Computed values

the gas-phase silylation TiCl4 + SiH2Cl2 → Ti(SiHCl2)Cl3 + HCl by PBE0-D3(BJ)//ωB97X-D3(BJ) (remark: not checked against measurements) → activation enthalpy at 298 K (from separated reactants, singlet path) 171.3 kJ/mol
amorphous InGaZnO4, Ga atom (bonded to 5 O; to 6 O without the defect; 2.49 Å from the defect) at an O vacancy holding one H (charge -1; as H on metal; the missing O was bonded to 1 In and 3 Ga; nearest metals Ga at 2.0 Å, Ga at 2.2 Å, Ga at 2.5 Å, In at 2.5 Å and In at 2.9 Å) by r2SCAN (remark: not checked against measurements; a learned potential made the glass; metals trap two of the electrons, and in HSE06 such forms are almost never as stable as charge +1; without the cell's charged background, about 0.2 eV higher per unit of positive charge; with the core hole its sign may differ) → initial-state Ga 1s binding-energy shift (relative to its element's mean in the defect-free film) 0.41 eV, initial-state Ga 1s binding-energy shift (relative to the same atom without the defect) 0.26 eV